According to r2SCAN+D3(BJ), KGaGeSe2S2 (C2) has a calculated electronic band gap of 2.8 eV.

According to rev-vdW-DF2, monoclinic Sr₂PdPtAs₂ (Pc, #7) has a calculated electronic band gap of 0.0 eV.